Calculated properties

unsupported 5-cation-layer HfO2 (111) slab cleaved from the monoclinic P21/c phase, with 1 adsorbed NH3 per face in a 49 Å² surface unit cell by r2SCAN+rVV10 (remark: the same calculation in HSE06 missed its lab check; sensitive to the arrangement of H; the k-mesh can miss a band edge) -> average bulk-referenced IP of the two surfaces 6.14 eV